Simulation summary

At the GGA-PBEsol level, a (11-20) film of La2PtPd (about 8 Å thick ({110} on the underlying cubic axes), with Lu for the outermost La) shows a mean distance to the nearest neighbour of 2.746 Å, a height between the outermost atoms of 6.333 Å and a distance from a replaced site to the nearest atom of the rest of the film of 2.685 Å. According to HSE, a P-for-Sn substitution in ilmenite cadmium metastannate (1 out of 8) (remark: doubtful: it includes the strain energy of another functional's geometry) has a substitution energy of 0.3 eV. At the r²SCAN level, a neutral Ge vacancy in SiGeO4 (Cmmm) (24-atom cell) shows a mean outward shift of the defect site's first shell of neighbours of 0.077 Å and a largest shift of a host atom of 0.114 Å. At the PET-OMAD-S (machine-learned potential) level, a C-for-P substitution in tetragonal BaPt2P (I4_1/amd) (1 out of 8) shows a substitution energy of 2.8 eV. According to PET-MAD-S 1.6 (machine-learned potential), a Zn-for-Nb substitution in δ′-niobium nitride (P6_3/mmc) (1 out of 18) has a substitution energy of 2.4 eV. According to r2SCAN+rVV10, the neutral O vacancy in A-site-ordered perovskite LuFe4Cu3O12 (calculated in a cell of 40 atoms) (remark: doubtful) has a density of states within about 0.4 eV of the Fermi level of 0.243 states/eV per atom, a spin polarisation near the Fermi level of -1.06 %, a net spin moment of the cell of 29.87 μB and a largest spin moment on one atom of 3.696 μB. At the HSE level, monoclinic IrSnSe (P2_1/c) shows a calculated band gap of 0.9 eV. According to GGA-PBEsol, the (100) surface of MgZr3N4 (I4/mmm) (6.8 Å film) (remark: doubtful) has a work function of 2.4 eV. At the LDA level, a neutral As self-interstitial in orthorhombic Sc3CAs (Cmcm) (relative to the pure elements, supercell of 30 atoms) (remark: doubtful: it includes the strain energy of another functional's geometry) shows a formation energy of 0.4 eV. At the GGA-PBEsol level, the neutral Zn vacancy (next to 4 Ir and 8 Zn) in monoclinic IrAu2Zn5 (C2/m) (calculated in a cell of 32 atoms) shows a density of states within about 0.4 eV of the Fermi level of 0.277 states/eV per atom. According to LDA, tetragonal KCu4S3 (P4/mmm) has a density of states within about 0.4 eV of the Fermi level of 0.461 states/eV per atom. At the HSE level, trigonal Ta2W3Mo4 (11-20) (P-3m1) (t_film = 4.5 Å) (remark: doubtful: it includes the strain energy of another functional's geometry) shows a surface energy of 3.3 J/m².